Computed values

| formula | case | method | remark | result |
|---|---|---|---|---|
| reaction Rh(C2H4)2(Cp)* → Rh(cyclo[CCHCHCHCH])(C2H4)2* + H* on Al/Rh-terminated RhAl(110) | - | harmonic transition-state theory on rev-vdW-DF2 | this method missed its lab check on barriers; an adsorbate's ring lies on the surface, and has nearly left its metal | lg(k_rev/s⁻¹) at 300 °C, site-normalised, unit coverages -1.1 |
| SiI₂N(CH₃)₂* → N(CH₃)₂* + SiI₂* on the Si/Ti-terminated C54-TiSi₂(131) surface, indexed with a < b < c | - | harmonic transition-state theory on rev-vdW-DF2 | this method missed its lab check on barriers; further bonds break past the saddle | lg(k_rev/s⁻¹) at 300 °C, site-normalised, unit coverages 8.0 |
| the reaction SiFI3* → SiFI2* + I* on Co/Si-terminated CoSi2(110) | - | harmonic transition-state theory on RPBE//rev-vdW-DF2 | - | lg(k_rev/s⁻¹) at 300 °C, site-normalised, unit coverages -0.7; log10 of the probability of reaction per surface impingement from the gas at 300 °C -8.6 |
| the reaction Mo(NH3)(PF3)* → Mo(PF3)* + NH3* on Mo/N-terminated β-Mo2N(001) | - | harmonic transition-state theory on optB88-vdW//rev-vdW-DF2 | the same calculation in rev-vdW-DF2 missed its lab check on barriers; the program warned about an electronic state | lg(k_rev/s⁻¹) at 300 °C, site-normalised, unit coverages 6.0 |
| reaction MoCp2* → Mo(cyclo[CCHCHCHCH])(Cp)* + H* on Mo(111) | - | harmonic transition-state theory on RPBE//rev-vdW-DF2 | an adsorbate's ring lies on the surface, and has nearly left its metal | lg(k_rev/s⁻¹) at 300 °C, site-normalised, unit coverages 3.7 |
| the reaction HCOOH* → HCO* + OH* on Ru(0001) precovered with 1.3 (Cp) per nm² | 1.59 nm² cell | harmonic transition-state theory on RPBE//rev-vdW-DF2 | an adsorbed state may be short-lived | lg(k_rev/s⁻¹) at 300 °C, site-normalised, unit coverages 5.5 |
| the reaction SiH3Cl* → SiH3* + Cl* on Ni/Si-terminated NiSi(111) precovered with 6.9 Cl per nm² | 1.16 nm² cell | harmonic transition-state theory on r2SCAN+rVV10//rev-vdW-DF2 | the same calculation in rev-vdW-DF2 missed its lab check on clean surfaces' barriers; the layer rearranges into a higher form than its reference, and a lower one may exist; the surface itself rearranges; DFT didn't follow the whole path | lg(k_rev/s⁻¹) at 300 °C, site-normalised, unit coverages -2.1 |
| reaction Pt(CH3)3(Cp)* → Pt(CH2)(CH3)2(Cp)* + H* on Pt(111) | - | harmonic transition-state theory on r2SCAN+rVV10//rev-vdW-DF2 | the same calculation in rev-vdW-DF2 missed its lab check on barriers; an adsorbate's ring lies on the surface, and has nearly left its metal | lg(k_rev/s⁻¹) at 300 °C, site-normalised, unit coverages -10.8 |
| reaction NH* → H* + N* on Al/Co-terminated CoAl(110) precovered with 6.6 Al(CH3) per nm² | surface cell area 0.91 nm² | harmonic transition-state theory on RPBE//rev-vdW-DF2 | the barrier may be too high, as the path starts above the reactants' lowest state; the layer rearranges into a higher form than its reference, and a lower one may exist | lg(k_rev/s⁻¹) at 300 °C, site-normalised, unit coverages -1.1 |
| *Si₃H₈ decomposition to *SiH₃SiH₂ + *SiH₃ over the Si-terminated (110) facet of Mo₃Si already covered by 5.9 I adatoms per nm² | surface cell area 1.35 nm² | harmonic transition-state theory on rev-vdW-DF2 | this method missed its lab check on clean surfaces' barriers; an adsorbed state may be short-lived; the layer rearranges into a higher form than its reference, and a lower one may exist; no saddle, and the path may rise further | lg(k_rev/s⁻¹) at 300 °C, site-normalised, unit coverages 2.6 |
| reaction Ir(C2H4)2(Cp)* + H* → Ir(C2H4)2* + CpH* on Ir(100) | - | harmonic transition-state theory on rev-vdW-DF2 | this method missed its lab check on barriers; a bond is so stretched that an adsorbate may be little more than its pieces; only an estimate, as no saddle converged | lg(k_rev/s⁻¹) at 300 °C, site-normalised, unit coverages -19.4 |
| reaction Si₃H₈* → SiH₃SiHSiH₃* + H* on Co/Si-terminated CoSi(100) precovered with 1.9 (Cp) per nm² | surface cell area 1.56 nm² | harmonic transition-state theory on r2SCAN+rVV10//rev-vdW-DF2 | the same calculation in rev-vdW-DF2 missed its lab check on clean surfaces' barriers; the slab's lower magnetic state isn't used | lg(k_rev/s⁻¹) at 300 °C, site-normalised, unit coverages 4.8; decadic logarithm of the reactive sticking coefficient at 300 °C in the absence of blocking by the layer 0.0 |
| reaction Hf(CH3OH)(MeCp)2N* → Hf(MeCp)2N* + CH3OH* on Hf/N-terminated HfN(100) | - | harmonic transition-state theory on r2SCAN+rVV10//rev-vdW-DF2 | the same calculation in rev-vdW-DF2 missed its lab check on barriers; an adsorbate's ring lies on the surface, and has nearly left its metal | lg(k_rev/s⁻¹) at 300 °C, site-normalised, unit coverages 6.0 |
| the reaction Rh(C2H4)2(acac)* → Rh(CH3C(O)CHC(CH2)O)(C2H4)2* + H* on Rh(111) precovered with 15.9 Si per nm² | 1.57 nm² cell, acac: acetylacetonate | harmonic transition-state theory on RPBE//rev-vdW-DF2 | - | lg(k_rev/s⁻¹) at 300 °C, site-normalised, unit coverages 0.0; log10 of the probability of reaction per surface impingement from the gas at 300 °C -27.6 |
| the reaction SiH3Cl* → SiH2Cl* + H* on Si-terminated IrSi(011) (axes b < a < c) precovered with 8.9 Cl per nm² | 1.57 nm² cell | harmonic transition-state theory on RPBE//rev-vdW-DF2 | the layer rearranges into a higher form than its reference, and a lower one may exist; the saddle has no imaginary mode on a rigid slab; DFT didn't follow the whole path | lg(k_rev/s⁻¹) at 300 °C, site-normalised, unit coverages 0.1 |
| the reaction SiH3CH3* → CH3* + SiH3* on Ru/Si-terminated CsCl-type RuSi(110) precovered with 14.4 Si per nm² | 0.97 nm² cell | harmonic transition-state theory on optB88-vdW//rev-vdW-DF2 | the same calculation in rev-vdW-DF2 missed its lab check on clean surfaces' barriers; the surface itself rearranges; the layer rearranges into a higher form than its reference, and a lower one may exist | lg(k_rev/s⁻¹) at 300 °C, site-normalised, unit coverages -10.8 |